At the LAK on r²SCAN geometries level, F-43m GaAs containing 6.9×10²⁰ cm⁻³ of Mn_Ga defects (3.12% of Ga sites) (periodic dopant array, charge state q = 0, cell fixed to the undoped r2SCAN lattice, local symmetry -43m, no SOC) (remark: not checked against measurements; the mass is rough, as the band is strongly mixed) shows a band velocity relative to the undoped band's (corrected for the array's band folding, at the Fermi surface) of 0.94.
At the LAK on r²SCAN geometries level, F-43m CdTe containing 4.5×10²⁰ cm⁻³ of Li_Cd defects (3.12% of Cd sites) (neutral dopants in a periodic supercell, lattice constants fixed at the undoped r2SCAN+rVV10 values, without SOC) (remark: not checked against measurements) shows a band velocity relative to the undoped band's (corrected for the array's band folding, at the Fermi surface) of 0.97, a spectral weight kept by the unfolded band (at the Fermi surface) of 98 %, a share of the band on Li (at the Fermi surface) of 0.2 % and a share of the band on the replaced atom before doping (at the Fermi surface) of 0.5 %.